[r²SCAN+rVV10] (2×2)-O/Ru(0001) (0.25 ML, hcp hollow), surface Ru atom (bonded to 9 Ru, and to C of the adsorbate; 1.2 Å below the adsorbate-free surface's top heavy atom; one of 2 alike) beside reacted GaMe3 (split into CH3Ga (on Ru) and 2 × CH3 (on Ru)), coverage 0.99 per nm² (remark: other products may be lower): minimum Ru–Ru bond length = 2.59 Å, longest Ru–Ru bond length = 2.71 Å, substrate–adsorbate bond distance d(Ru–C) = 2.14 Å